α-cristobalite SiO2(101) with 2.4 OSiMe3 and 2.4 OH per nm², surface O atom (bonded to H and Si, and to Hf of the adsorbate; 3.3 Å below the adsorbate-free surface's top heavy atom) beside intact adsorbed HfF4, coverage 0.61 per nm²; r2SCAN on r2SCAN+rVV10 geometries (remark: one of several forms of this termination); initial-state Bader charge of O (no core hole) -1.48 e; Bader atomic charge q(O) in the core-hole final state, hole charge counted -0.90 e
hydroxylated α-Al2O3(0001) surface with 15.3 bridging OH groups per nm², surface O atom (bonded to H and 2 Al, and to Al of the adsorbate; level with the adsorbate-free surface's top heavy atom; one of 2 alike) beside the adsorbed product of the step O-AlCl2* + H2O → O-AlCl(OH)* + HCl (earlier: AlCl3 monomer binds at O-H and loses Cl as HCl), coverage 0.73 per nm²; r2SCAN on r2SCAN+rVV10 geometries (remark: the product may have lower forms); initial-state Bader charge of O (no core hole) -1.52 e; Bader atomic charge q(O) in the core-hole final state, hole charge counted -0.95 e; difference between the highest and lowest initial-state O 1s shifts of like atoms 0.22 eV